1. monoclinic Ag2ZnGeSe2Te2 in C2: mBJ hole mass (harmonic mean over directions) 0.306 m_e
2. orthorhombic K4Au2PBi in Amm2, +2% uniaxial strain along [100]: LAK (remark: doubtful) hole mass (harmonic mean over directions) 1.220 m_e